First-principles data

When the reaction O-H* + ZnEt2 → O-ZnEt* + C2H6 (first ligand exchange) on β-Si3N4(0001) terminated with 6.0 OH and 6.0 NH groups per nm² (1.50 nm² cell) is calculated with ωB97M-V//r2SCAN+rVV10 with a CCSD(T) cluster correction (remark: r2SCAN+rVV10 missed its lab check on barriers), the activation barrier relative to the adsorbed state is 0.93 eV, the ETS relative to separated reactants is 0.25 eV, the reverse activation energy from the adsorbed products is 1.91 eV and the overall energy barrier including desorption (largest rise from any state to a later one) is 0.93 eV.
When the etch step (*O)3Si(OH) + HF(g) + NH3(g) → (*O)3SiF + H2O(g) + NH3(g) (HF replacing OH, with NH3 as the proton's relay) on amorphous SiO2 terminated by -OSi(CH₃)₃ at 2.1 nm⁻² and -OH at 2.1 nm⁻² (at the Si that starts bonded to O at 1.60, O at 1.61, O at 1.62 and O at 1.65 Å, whose 1.62 Å bond breaks, 1.45 nm² cell) is calculated with rev-vdW-DF2//r2SCAN+rVV10 (remark: r2SCAN+rVV10 missed its lab check on barriers; a proton is already shared or passed in the adsorbed state; one patch of a glass that a learned potential made; one site of one small amorphous model), the activation barrier relative to the adsorbed reactants is 1.03 eV and the overall energy barrier (largest increase from any state to a subsequent one, including desorption) is 1.34 eV.
We ran RPBE//r2SCAN+rVV10 on the reaction SiH3CH3(g) → SiH3* + CH3* (dissociative adsorption; SiH3 goes to the Ge rest atom and CH3 to the Ge adatom) at an adatom and the nearest rest atom (bare Ge and bare Ge) on clean Ge(111)-(2×2) adatom reconstruction (1.66 nm² cell) (remark: r2SCAN+rVV10 missed its lab check on barriers) and found that its activation barrier relative to the adsorbed state is 1.74 eV, its ETS relative to separated reactants is 1.93 eV, its reverse reaction barrier is 2.09 eV and its energetic span δE, max(Ej − Ei) with state j after state i is 1.93 eV.
When the reaction F* + H* → HF(g) (recombinative desorption) at facing atoms of two dimer rows (Si-F and Si-H) on otherwise clean Si(001)-(2×1) surface (2.36 nm² cell) is calculated with RPBE//r2SCAN+rVV10 (remark: r2SCAN+rVV10 missed its lab check on barriers; a state with two lone dangling bonds may have a lower, spin-polarized form), the energy barrier is 2.61 eV and the reverse activation energy from the adsorbed products is 0.60 eV.
We ran r2SCAN+rVV10 on the etch step (*Sb)2(*SbCl)GaCl → the surface without it + GaCl(g) (GaCl leaving; once the site has reacted with 1 Cl2) on bare GaSb(110) (1.58 nm² cell) (remark: not checked against measurements; it's only for a move to another site; the saddle may be that of another motion) and found that its reaction barrier is 1.79 eV, its reverse activation energy from the adsorbed products is 0.85 eV and its overall barrier including desorption (largest rise from any state to a later one) is 2.04 eV.
When the etch step (*Ge)(*Si)GeF2 + HF(g) → (*Si)GeF3 + *GeH (HF breaking the Ge-Ge back bond; once the site has reacted with 1 F2) on Si0.5Ge0.5(100)-(2×1), with one F on each dimer atom (at the Ge that starts bonded to F at 1.72, F at 1.78, Si at 2.40 and Ge at 2.43 Å, whose 2.43 Å bond breaks, 1.22 nm² cell) is calculated with r2SCAN+rVV10 (remark: this method missed its lab check on barriers; one random arrangement of the alloy), the activation barrier relative to the adsorbed reactants is 1.96 eV, the TS energy relative to isolated reactants is 1.39 eV and the activation energy of the reverse reaction is 1.41 eV.
We ran rev-vdW-DF2//r2SCAN+rVV10 on the etch step CF4(g) → CF (on 3 Ta) + 3 F (each on 3 Ta) (CF4 breaking its C-F bond) on clean (110) surface of tantalum (1.23 nm² cell) (remark: not checked against measurements) and found that its activation barrier relative to the adsorbed state is 0.89 eV, its transition state energy with respect to the separated reactants is 0.78 eV, its Ea,rev is 7.58 eV and its highest overall barrier between any state and a later state on the energy profile is 0.89 eV.
When the reaction O-H* + MnCp2 → O-Mn(C5H5)* + CpH (first ligand exchange) on hydroxylated α-Al2O3(0001) with 15.3 bridging OH/nm² (1.37 nm² cell) is calculated with rev-vdW-DF2//r2SCAN+rVV10 (remark: r2SCAN+rVV10 missed its lab check on barriers; a higher saddle may lie on the way; a spin crossing wasn't calculated; the saddle covers only a later part of the step), the activation barrier relative to the adsorbed state is 1.75 eV and the ETS relative to separated reactants is -0.07 eV.